Computed values

We ran DFT-PBEsol on a film with its surfaces parallel to the (0001) planes of Mo3Sn (≈9 Å thick, Sn → Ga substitution at the outermost Sn sites) and found that its mean NN distance is 2.646 Å, its vertical distance between the top and bottom atoms is 7.115 Å and its distance from a substituted site to the nearest host atom in the film is 2.863 Å.
We ran DFT (LDA) on a (100)-oriented surface of anatase-type SnO2 (4.0 Å thin film) and found that its mean NN distance is 1.994 Å, its film thickness t from the outermost nuclear positions is 2.510 Å and its minimum distance between any two atoms is 1.971 Å.
When an isolated sheet of I-Cu2WS4 (1 layer thick) is calculated with r²SCAN+D3(BJ), the mean NN distance is 2.253 Å, the vertical distance between the top and bottom atoms is 2.586 Å and the unit-cell edge length a is 5.393 Å.
We ran DFT-PBEsol on a (110)-oriented surface of LaSb2 [Cmce] (6.6 Å thin film) and found that its mean NN distance is 3.036 Å, its film thickness t from the outermost nuclear positions is 6.169 Å and its minimum distance between any two atoms is 2.864 Å.
When an isolated sheet of ZnSiS3 [R3m] (2 ML) is calculated with PBE+D3(BJ), the mean NN distance is 2.305 Å, the vertical distance between the top and bottom atoms is 14.92 Å and the average interlayer spacing is 8.938 Å.
When a (110)-oriented surface of Pd (4.1 Å thin film) is calculated with DFT-PBEsol, the mean NN distance is 2.641 Å, the film thickness t from the outermost nuclear positions is 2.607 Å and the minimum distance between any two atoms is 2.607 Å.
When a (100)-oriented surface of ordered PdGe0.5Si0.5 [Pmn21] (3.4 Å thin film) is calculated with DFT-PBEsol, the mean NN distance is 2.329 Å, the film thickness t from the outermost nuclear positions is 2.406 Å and the minimum distance between any two atoms is 2.271 Å.
When a (100)-oriented surface of ThCr2Si2-type CeNi2As2 (4.0 Å thin film) is calculated with DFT-PBEsol, the mean NN distance is 2.394 Å, the film thickness t from the outermost nuclear positions is 3.157 Å and the minimum distance between any two atoms is 2.292 Å.